| Formula | Space group | Functional | Result |
|---|---|---|---|
| monoclinic Li3Dy2ErSe6 | C2/m, #12 | r2SCAN shifted to the HSE06 gap | refractive index at 589 nm normal to the ab plane 2.53; RI at 589 nm (along b) 2.68; refractive index na at 589 nm 2.68 |
| orthorhombic CsHI | Immm, #71 | r2SCAN+rVV10 shifted to the HSE06 gap | refractive index na at 589 nm 1.69; RI at 589 nm (along b) 1.71; refractive index along the c axis at 589 nm 1.68 |
| C10H10Cl6N2O2U | P-1 | r2SCAN shifted to the HSE06 gap+SOC | refractive index at 589 nm in a direction 27° from the a axis 1.60; 589 nm refractive index along an indicatrix axis inclined at 49° to b 1.78; 589 nm refractive index along an indicatrix axis inclined at 42° to b 1.88 |
| orthorhombic CeB2O4F | Pbca, #61 | r2SCAN+U shifted to the HSE06 gap | refractive index na at 589 nm 1.60; RI at 589 nm (along b) 1.67; refractive index along the c axis at 589 nm 1.68 |
| monoclinic KBaSbS4 | P2_1/m, #11 | r2SCAN+rVV10 shifted to the HSE06 gap | refractive index n for 589 nm light polarised at 40° to the c axis 2.17; refractive index at 589 nm in a direction 23° from the a axis 2.22; RI at 589 nm (along b) 2.22 |
| hexagonal Ca6NiN5 | P6_3/mcm, #193 | r2SCAN shifted to the HSE06 gap | RI at 589 nm (polarization ⊥ c) 3.03; refractive index along the c axis at 589 nm 2.39 |
| orthorhombic SrCaMnSe3 | Cmcm, #63 | r2SCAN+rVV10 shifted to the HSE06 gap | refractive index na at 589 nm 2.47; RI at 589 nm (along b) 2.41; refractive index along the c axis at 589 nm 2.46 |
| monoclinic C21H15ClO | Cc, #9 | r2SCAN+rVV10 shifted to the HSE06 gap | RI at 589 nm (along b) 1.63; RI at 589 nm (close to the ab-plane normal) 1.97; refractive index at 589 nm in a direction 9° from the a axis 2.68 |
| rhombohedral RbZr2(AsO4)3 | R-3c, #167 | r2SCAN shifted to the HSE06 gap | RI at 589 nm (polarization ⊥ c) 1.71; refractive index along the c axis at 589 nm 1.73 |
| monoclinic Ba3AlN3 | P2_1/c, #14 | r2SCAN shifted to the HSE06 gap | refractive index at 589 nm in a direction 16° from the a axis 2.75; refractive index n for 589 nm light polarised at 21° to the c axis 2.85; RI at 589 nm (along b) 2.92 |
| rhombohedral Sc6CrO12 | R-3, #148 | r2SCAN shifted to the HSE06 gap | RI at 589 nm (polarization ⊥ c) 3.91; refractive index along the c axis at 589 nm 3.74 |
| monoclinic Sr2(O2)F2 | C2/m, #12 | r2SCAN shifted to the HSE06 gap | refractive index n for 589 nm light polarised at 35° to the c axis 1.54; refractive index at 589 nm in a direction 39° from the a axis 1.57; RI at 589 nm (along b) 1.64 |